## L21 Co$_{2}$TiGe
the study of a magnetic slab (r²SCAN) results
rise of the most magnetic element's moment at the face: -0.25 μB